Computed values

Compound	System	Theory	Remark	Quadrupole coupling C_Q of ¹⁷O [MHz]
amorphous InGaZnO4	O atom (bonded to 1 Ga and 2 Zn; 3.24 Å from the defect) at an O vacancy (charge 0; the missing O was bonded to 2 In and 1 Zn; nearest metals Zn at 1.7 Å, In at 1.8 Å, In at 2.2 Å, Zn at 2.7 Å and Zn at 3.1 Å)	HSE06 on r²SCAN geometries	such values missed their lab check; a learned potential made the glass	5.32